Calculated properties

r2SCAN+SOC predicts that Ba2Ca2GaSn in P-1 (remark: doubtful: it includes the strain energy of another functional's geometry) has a ΔE_mix vs. C2/m BaCaGa and C2/m BaCaSn of -4.997 meV per atom.